Computed values

[DFT-PBE] TaGaAs in C2, monoclinic (remark: doubtful: it includes the strain energy of another functional's geometry): formation energy = -0.22 eV per atom
[DFT-PBE] CsLuSn₂O₆ in I4̄2m, tetragonal: formation energy = -1.70 eV per atom